DFT results

triclinic CuGd$_{3}$O$_{6}$ (space group P$\bar{1}$, no. 2) / harmonic phonons (r²SCAN+U+rVV10, with PBEsol's Born charges) / softest zone-centre optic mode frequency (r²SCAN+U, negative when imaginary) 76 cm⁻¹ / highest Γ-point phonon frequency without LO-TO splitting (r2SCAN+U) 641 cm⁻¹ / minimum phonon frequency over cell-doubling q-points calculated with r2SCAN+U (negative values indicate imaginary modes) -32 cm⁻¹ / frequency of the most unstable phonon mode from r²SCAN+U (negative, or 0 if all modes are stable) -32 cm⁻¹ / upper limit of the r²SCAN+U phonon spectrum 658 cm⁻¹